{"formula": "CoRh", "case": "thin film exposing the (100) face, ~8 Å thick ({0001} of the parent hexagonal lattice), outermost Co replaced by Al", "xc": "DFT-PBEsol", "work function Φ [eV]": 4.9}
{"formula": "NbYSe4", "sg": "P2/m, monoclinic", "case": "ultrathin sheet, 1 layer thick", "xc": "PBE+D3(BJ)", "work function Φ [eV]": 5.7}
{"formula": "VSn4S10", "sg": "C2/m", "case": "sheet, 1 layer", "xc": "PBE+D3(BJ)", "remark": "doubtful", "work function Φ [eV]": 6.0}
{"formula": "anti-K2NiF4-type Bi2Ca4O", "case": "(100) surface, 11.7-Å-thick slab", "xc": "DFT-r2SCAN", "work function Φ [eV]": 3.3}
{"formula": "NbFeSe4", "sg": "Cm, monoclinic", "case": "ultrathin sheet, layer count 2", "xc": "DFT (LDA)", "remark": "doubtful", "work function Φ [eV]": 5.0}
{"formula": "PtZrSi", "sg": "Pnma, orthorhombic", "case": "(001) surface, 11.3-Å-thick slab", "xc": "rev-vdW-DF2", "work function Φ [eV]": 4.1}
{"formula": "WNb", "sg": "Cmmm, orthorhombic", "case": "(010) surface, 9.1-Å-thick slab", "xc": "DFT-PBE", "work function Φ [eV]": 4.6}
{"formula": "nickel monoaluminide (NiAl)", "case": "thin film exposing the (110) face, thickness: approx. 12 Å", "xc": "AM05", "work function Φ [eV]": 4.8}
{"formula": "NiAs-type CuSn", "sg": "P63/mmc, hexagonal", "case": "(10-10) surface, 3.6-Å-thick slab", "xc": "DFT (LDA)", "work function Φ [eV]": 4.4}
{"formula": "Al3NiPtCo", "sg": "Amm2, orthorhombic", "case": "(010) surface, 4.1-Å-thick slab", "xc": "DFT-PBEsol", "work function Φ [eV]": 4.9}
{"formula": "corundum vanadium(III) oxide", "sg": "R-3c, rhombohedral", "case": "(0001) surface, 9.5-Å-thick slab", "experimental value": "V2O3 (R-3c): work function = 4.9 eV (photoemission spectroscopy)", "xc": "DFT-PBEsol", "work function Φ [eV]": 3.3}
{"formula": "ZnPdZr2", "sg": "P4/mmm, tetragonal", "case": "(110) surface, 7.1-Å-thick slab", "xc": "DFT-PBEsol", "work function Φ [eV]": 4.1}
{"formula": "AlCoAg", "sg": "I4mm, tetragonal", "case": "(110) surface, 8.2-Å-thick slab", "xc": "DFT-r2SCAN", "work function Φ [eV]": 4.7}
{"formula": "niobium monocarbide (NbC)", "sg": "F-43m, cubic", "case": "(110) surface, 5.1-Å-thick slab", "experimental value": "NbC (Fm-3m): work function = 3.8 eV", "xc": "DFT (LDA)", "work function Φ [eV]": 4.0}
{"formula": "CoAg", "sg": "R-3m", "case": "(11-20) surface, 8.1 Å film", "xc": "DFT-PBE", "work function Φ [eV]": 4.1}
{"formula": "In2AsBi", "case": "Se_{As} in a sheet, 11.1% Se doping", "xc": "DFT-r2SCAN", "remark": "doubtful", "work function Φ [eV]": 4.3}